formula; functional; N(E) within ~0.4 eV of EF [states/eV per atom]
Ag (silver); PBE; 0.288
TiN (titanium nitride); LDA; 0.396